Calculated properties

Q: What does r2SCAN give for Ge-site vanadium in alpha-quartz GeO2?
A: The distance from the V atom to its nearest neighbour, O (charge +1) is 1.72 Å, the displacement of the V atom from the lattice site (charge +1) is 0.00 Å, the distance from the V atom to its nearest neighbour, O (charge 0) is 1.78 Å, the displacement of the V atom from the lattice site (charge 0) is 0.02 Å, the distance from the V atom to its nearest neighbour, O (charge -1) is 1.87 Å and the displacement of the V atom from the lattice site (charge -1) is 0.06 Å.

Task: estimate the HSE06 result for vanadium (V, which isn't a vacancy) on Y's site in rhombohedral YOF (R-3m).
Answer: distance from the V atom to its nearest neighbour, O (charge -1) 2.09 Å, displacement of the V atom from the lattice site (charge -1) 0.26 Å, distance from the V atom to its nearest neighbour, O (charge -2) 2.07 Å, displacement of the V atom from the lattice site (charge -2) 0.93 Å, distance from the V atom to its nearest neighbour, O (charge -3) 2.07 Å and displacement of the V atom from the lattice site (charge -3) 0.96 Å